| Crystal | Space group | Functional | Calculated smallest direct band-gap energy Eg,dir [eV] | Calculated fundamental gap including spin–orbit effects [eV] |
|---|---|---|---|---|
| C9H9ClN4O | P-1 | hybrid DFT (HSE06) | 4.47 | 4.45 |